Calculated properties

Crystal & Symmetry & System & Functional & Result \\
\hline
NiGeP$_3$ & No. 9 & neutral B interstitial, periodic cell with 30 atoms & HSE & density of states N(E) averaged over approximately E$_F$ ± 0.4 eV 0.249 states/eV per atom \\
V$_2$Cl$_3$Br$_3$ & No. 189 & - & rev-vdW-DF2 & density of states N(E) averaged over approximately E$_F$ ± 0.4 eV 0.616 states/eV per atom; DOS spin polarization near E$_F$ 82.75 %; highest spin moment of any atom 1.866 Bohr magnetons \\
GaAl$_6$P$_3$As$_4$ & No. 2 & neutral antisite P on the As sublattice (next to 5 Al and 1 Ga), periodic cell with 28 atoms & DFT-LDA & density of states N(E) averaged over approximately E$_F$ ± 0.4 eV 0.372 states/eV per atom \\
Sr$_2$Pd$_4$ZnSi$_3$ & No. 115 & Bi-for-Si substitution (4-fold site), substituted fraction x = 1/12 & GGA-PBEsol & density of states N(E) averaged over approximately E$_F$ ± 0.4 eV 0.497 states/eV per atom \\
NbMoPtAl5 & Pmm2 & - & GGA-PBEsol & density of states N(E) averaged over approximately E$_F$ ± 0.4 eV 0.456 states/eV per atom \\
Zr8C5N3 & R-3m & O substituting for N, 1 in 6 & HSE & density of states N(E) averaged over approximately E$_F$ ± 0.4 eV 0.201 states/eV per atom \\
Pd$_{14}$InSb & No. 123 & - & HSE & density of states N(E) averaged over approximately E$_F$ ± 0.4 eV 0.706 states/eV per atom \\
Ru$_2$Ni$_3$AlSi$_4$ & No. 65 & - & revTPSS & density of states N(E) averaged over approximately E$_F$ ± 0.4 eV 0.322 states/eV per atom \\